Simulation summary

1. LaAg₆Si₂ in P4/mmm, tetragonal: r2SCAN meta-GGA V/N 18.7 Å3/atom
2. Ca₂MnI₆ in R3̄, rhombohedral: r2SCAN+rVV10 cell length a 7.565 Å, cell parameter along the c axis 20.79 Å, density 4.334 g/cc, mean NN distance 2.979 Å
3. La₂PdCuO₆ in R3̄, rhombohedral, +3% equibiaxial strain in (0001): mBEEF V/N 12.6 Å3/atom
4. Sr₃MgO in Pm3̄m, cubic: vdW-DF2 (remark: without LO-TO splitting) highest phonon wavenumber at q = 0 (without LO–TO splitting) 191 cm-1
5. GeSi₅ in C222, orthorhombic: GW (G0W0 from HSE06) calculated bandgap energy 1.12 eV
6. Nb7W6O30 in P3: vdW-DF3-opt1 calculated bandgap energy 0.00 eV
7. As₂TeSeBr₂ in Pm, monoclinic, ordered, space group Pm, 62% unlike pairs: r2SCAN+D3(BJ) (remark: doubtful: it includes the strain energy of another functional's geometry) relative energy taking the Pm atomic ordering with 46% unlike-species pairs as zero 128.9 meV per atom
8. MnCoS2 in P-4m2: rMGGAC density of states N(E) averaged over approximately EF ± 0.2 eV 0.555 states/eV per atom, average Fermi velocity 2.389 10⁵ m/s